spinel ZnSc2O4 by DD-r2SCANH with spin-orbit coupling -> computed band gap 5.97 eV
FeAl6 [Cmcm], (110) surface, no spin by r2SCAN -> work function 4.49 eV
Na2Ni3O6 [C2/m, #12] by r2SCAN+U -> modulus of elasticity in shear 66 GPa, elastic modulus 165 GPa
Mg2CdTe3 [Cc, #9] by r2SCAN+rVV10 -> ρ_calc 4.46 g cm⁻³, E_hull (compound itself excluded from the hull) 2 meV atom⁻¹, cohesive energy (E_coh) 2.94 eV/atom
LaNbO3(TeO3) [P-1, #2] by HSE06 -> formation energy per atom -2.51 eV/atom
Ag4(SO4)Te [P213] by r2SCAN -> bulk modulus B 44 GPa
Sc2Zn3Ga3 [Pmmm, #47] by r2SCAN -> ρ_calc 6.25 g cm⁻³, E_hull (compound itself excluded from the hull) 32 meV atom⁻¹, cohesive energy (E_coh) 3.08 eV/atom, density of states at the Fermi level 0.38 per eV per atom
Li3Mg8Ag (110) [C2/m, #12] by r2SCAN -> work function 3.26 eV